First-principles data

According to HSE06, beryllium at the aluminum position paired with titanium at the aluminum position in wurtzite aluminium nitride (charge -1, spin 1/2, about Cs symmetry, nucleus: Be with 4 N at 1.81 to 1.88 Å, part of the defect, 2.86 Å from the atom with the most spin) has an A_iso(⁹Be) of 0.28 MHz, a ⁹Be anisotropic hyperfine parameter b (A∥ = a + 2b) of -0.44 MHz, a C_Q(⁹Be) of -0.27 MHz, an EFG asymmetry parameter η of 0.54 and a spin density integrated over the atom's Voronoi cell of 0.002 electrons.